| formula | case | functional | remark | binding energy (positive if bound) relative to interstitial F 7.0 Å into the amorphous InGaZnO4 (Fermi level at the VBM of amorphous InGaZnO4) [eV] |
|---|---|---|---|---|
| N on O's site with added F near the interface of amorphous SiO2 on amorphous InGaZnO4 (model 2) | 6.4 Å into the amorphous InGaZnO4 from interface 1 | DFT (r2SCAN) | one site in one model; includes a wider rearrangement of the stack; an unsure charge correction; a nearby site is lower; a lower state of another sort isn't counted; not checked against measurements | 0.73 |